{"formula": "a regular Si-Si bond with added NH near the interface of SiO2 on Si0.5Ge0.5(001) strained to Si", "case": "1.6 Å into the Si0.5Ge0.5 from interface 1", "xc": "HISS", "remark": "one site in one model; a lower structure may be missing; not checked against measurements", "binding energy of NH at the defect relative to a free NH radical (positive if bound), same charge 0 before and after [eV]": 4.76, "NH removal energy to a free NH radical with EF at the Si₀.₅Ge₀.₅ valence-band maximum [eV]": 4.76, "E_bind (gas-phase NH radical reference, >0 = bound), EF at midgap of Si₀.₅Ge₀.₅ [eV]": 4.76, "ΔEb (positive if bound) relative to a free NH radical for EF = E_CBM(Si₀.₅Ge₀.₅) [eV]": 4.76}